Computed values

V-Re compound V13Re2 (space group P-1), (010) face by DFT-r2SCAN → work function 3.9 eV
Ta-W compound Ta5W4 (space group I4/mmm), (001) face by DFT-r2SCAN → work function 4.0 eV
gold silicide (AuSi) (space group P63/mmc), (10-13) face by DFT-r2SCAN → work function 4.9 eV
Y-Pd compound Y3Pd2 (space group R-3), (21-31) face by DFT (LDA) → work function 3.6 eV
strontium nickel germanide (SrNi3Ge2) (space group P63/mmc), (10-13) face, no spin by DFT-r2SCAN → work function 3.8 eV
yttrium nickel germanide (Y3NiGe2) (space group Pnma), (101) face by r2SCAN+rVV10 → work function 3.1 eV
Mg-Ir-Cu compound Mg2IrCu3 (space group R-3m), (21-31) face by DFT-r2SCAN → work function 4.0 eV
Ti4PN3 (space group P63/mmc), (10-12) surface by DFT-r2SCAN → work function 3.3 eV